| Crystal | Method | Remark | Adsorption free energy in the harmonic approximation at 200 °C and 10 Pa [eV] | Adsorption free energy in the harmonic approximation at 300 °C and 10 Pa [eV] | Adsorption free energy in the harmonic approximation at 400 °C and 10 Pa [eV] |
|---|---|---|---|---|---|
| adsorbed NH3 on Pt(111) | rev-vdW-DF2 | this method missed its lab check on binding energies | -0.05 | 0.17 | 0.39 |